* CaSnPbCl6 (space group P312, #149): GGA-PBEsol bulk modulus 31 GPa
* Rb2LiCrF6 (space group Fm-3m): r²SCAN largest spin moment on one atom 2.860 μB